DFT results

PBEsol predicts that monoclinic O₅Sn₄ (C2/m) has a ρ of 6.520 g/cm3, a ⟨dNN⟩ of 2.182 Å, an a of 12.96 Å, a unit-cell parameter b of 3.403 Å, a length of lattice vector c of 7.874 Å and a ∠(a, c) of the conventional cell of 125.5 deg. SCAN predicts that MgZnSe2 (P4/mmm) has an electronic DOS in a window of about ±0.2 eV centered on the Fermi energy of 0.237 states/eV per atom and an average electron speed at the Fermi level of 2.864 10⁵ m/s. HSE06 predicts that orthorhombic Al₄InP₄Sb (Imm2) (in the InAl₄P₄As lattice) has a computed Eg (direct) of 1.020 eV. r²SCAN gives trigonal B₄NP₂Sb (P3m1) a ρ of 4.213 g/cm3, a ⟨dNN⟩ of 1.870 Å, an a of 3.214 Å, a length of lattice vector c of 10.62 Å and a mean first-shell distance ⟨R⟩ for the B site of 1.954 Å. HSE06 predicts that Mn3FePd4 (P4/mmm) (remark: not the ground state) has a computed Eg of 0.0 eV. PBEsol predicts that MgY2HfO6 (R-3) has an average volume per atom of 12 Å³/atom. PBEsol gives monoclinic Li₂S₄SnZn (Pc) a hole eff. mass (directional harmonic avg.) of 0.718 m_e. r²SCAN gives PbSnCuSe3 (P21/m) an average volume per atom of 25 Å³/atom. LC-ωPBE gives monoclinic Cd₄Pb₆S₅Se₄Te (Pm) (uniaxial [100] strain of -4.5%) (remark: doubtful: the step to a band edge, which was taken from another method's bands, may not hold here) a computed Eg (direct) of 4.654 eV. r²SCAN predicts that NiCu2Sn4 (R-3m) (-1.5% biaxial strain in the (0001) plane) has an average volume per atom of 19 Å³/atom. SCAN predicts that NbVCl6 (Fm-3m) has a net magnetization of 0.2 Bohr magnetons per atom. PBEsol predicts that tetragonal sodium lanthanum titanate (P4/mmm) has a heat of formation of -3.1 eV atom⁻¹. EAM (force field) gives tetragonal Ag₄Pd₅ (I4/m) an average volume per atom of 16 Å³/atom. LDA predicts that PdGeSe4 (P2/m) (+1% biaxial strain in the (100) plane) has an electronic DOS in a window of about ±0.2 eV centered on the Fermi energy of 0.245 states/eV per atom. r²SCAN gives Ge5Se3Te2 (C2/m) (at 1.5 GPa) an a of 13.42 Å, a unit-cell parameter b of 4.049 Å, a length of lattice vector c of 9.860 Å, a ρ of 6.086 g/cm3 and a ⟨dNN⟩ of 2.806 Å. PET-OMat-S+D3(BJ) (machine-learned potential) gives monoclinic Pt₂S₅SeTi (Cm) (uniaxial [100] strain of +0.75%) an average volume per atom of 18 Å³/atom. r²SCAN gives trigonal IrMo₂O₆ (P-3m1) (remark: not the ground state) a net magnetization of 0.4 Bohr magnetons per atom. DSH gives 1T-platinum disulfide a computed Eg (direct) of 1.556 eV. LDA predicts that rhombohedral As₂CrSe₆ (R3) (in the CrP₂Se₆ lattice) has a net magnetization of 0.2 Bohr magnetons per atom. LAK predicts that trigonal ordered Sn₀.₅Ge₀.₅C₂ (P-3m1) (remark: doubtful: it includes the strain energy of another functional's geometry) has a heat of formation of 0.8 eV atom⁻¹. r²SCAN gives KAlSiO4 (I-4) (-1% biaxial strain in the (001) plane) a computed Eg of 5.4 eV. r2SCAN-L predicts that hexagonal B₆Hf₂Nb (P6/mmm) has an average volume per atom of 10 Å³/atom. PBEsol gives orthorhombic Hg₆SSe₂Te₃ (Pmm2) a polycrystalline shear modulus in the Voigt-Reuss-Hill approximation of 12.95 GPa, an aggregate Young's modulus Y (VRH) of 35.60 GPa, a νH of 0.374, a polycrystalline longitudinal elastic wave velocity vl of 2.848 km s⁻¹, a vt (polycrystal) of 1.278 km s⁻¹ and a ΘD (elastic) of 136.6 K. r2SCAN-L gives tetragonal C₂CaFe₂ (I4/mmm) (at 6 GPa) an electronic DOS in a window of about ±0.2 eV centered on the Fermi energy of 0.565 states/eV per atom.